Simulation summary

- CsInCl$_{2}$ in C2/c, on the lattice of CsInBr2: DFT-r2SCAN direction-averaged optical dielectric constant 2.884, n$_{avg}$ (long-wavelength limit, mean over directions) 1.698
- Lu$_{3}$SnC in Pm$\bar{3}$m: DFT-HSE06 (remark: doubtful: it includes the strain energy of another functional's geometry) ΔH$_{f}$ -0.75 eV atom⁻¹
- Co2AgAl in P3m1, +2% uniaxial strain along [1-100], other dimensions held: rMS-RPBEl net magnetic moment μ 0.88 μB/atom
- rhombohedral RbK2LaBr6 in No. 146: DFT-HSE06 calculated band gap 5.86 eV